| formula | symmetry | system | method | atomic volume [Å³ per atom] |
|---|---|---|---|---|
| YBiO | P4/nmm, No. 129 | - | r²SCAN | 21.6 |
| Pd₅Pt₃As₁₆ | P-1, No. 2 | no spin | r2SCAN+rVV10 | 18.0 |
| HgSn₁₃Se₂₆ | R-3, No. 148 | - | r2SCAN+rVV10 | 26.6 |
| LiScRuTe | F-43m | - | r²SCAN | 17.8 |